[GGA-PBEsol] ordered Al2SiSe0.5S0.5 (space group I-4, no. 82): mean electron effective mass = 0.38 electron masses
[MS0] NiSe6Ta2, atomically thin sheet: density of states within about 0.4 eV of the Fermi level = 0.178 states/eV per atom
[r²SCAN] BiIn9Sn2 (space group P4/mmm, no. 123), Sn_In^0 (site 2 of 4), 24-atom supercell, referenced to the pure elements: formation energy = 0.17 eV
[r²SCAN] As6GaIn6P (space group Imm2, no. 44), Mg_In (site 4 of 6), substituted fraction x = 1/12: calculated widest gap near the Fermi level = 0.345 eV, calculated gap between filled and empty levels = 0.000 eV
[revPBE0] VMoO5 (space group P4/n), Fe substituting for V, 1 in 4 (remark: doubtful): calculated widest gap near the Fermi level = 2.449 eV [experiment: undoped VMoO5 (P4/n): optical gap 0.9 eV (direct allowed extrapolation, lower of two edges, photoacoustic spectroscopy)]
[HSE] PPtRu, slab model of the (110) surface, t ≈ 8 Å, outermost Pt atoms replaced with Ni: work function = 4.72 eV
[r²SCAN] C4Ti3W (100) (space group I4/mmm, no. 139), d_slab = 4.3 Å: work function = 3.52 eV
[r2SCAN+SOC] Ir5Pt (010) (space group Cmmm, no. 65), d_slab = 17.3 Å: work function = 5.66 eV
[GGA-PBEsol] Ga2Al5P7 (space group Imm2): calculated widest gap near the Fermi level = 1.374 eV, calculated gap between filled and empty levels = 1.374 eV
[PET-OMat-S (machine-learned potential)] GeSi5 (space group Pm, no. 6), Al_Ge, substituted fraction x = 1/8: substitution energy = 0.48 eV
[TASK] AsIn3S2 (010) (space group Immm, no. 71), d_slab = 11.1 Å: work function = 3.58 eV
[r2SCAN+rVV10] rhombohedral bismuth iron oxide, Lu_Bi, substituted fraction x = 1/8 (remark: doubtful: it includes the strain energy of another functional's geometry): substitution energy = -5.97 eV
[HISS] Cs2HfLi2Se4 (space group C222, no. 21), Rb_Cs, substituted fraction x = 1/8: calculated widest gap near the Fermi level = 3.960 eV, calculated gap between filled and empty levels = 3.960 eV
[r²SCAN] Hf2Zn (100) (space group I4/mmm, no. 139), d_slab = 8.0 Å: surface energy = 2.13 J/m²
[HSE] CSi11 (space group Pmm2, no. 25), As_Si (site 5 of 7), substituted fraction x = 1/44 (remark: doubtful: it includes the strain energy of another functional's geometry): substitution energy = 0.03 eV
[HSE12s] AlCuNi2 (110) (space group Pmmm, no. 47), d_slab = 8.2 Å (remark: doubtful: it includes the strain energy of another functional's geometry): surface energy = 1.68 J/m²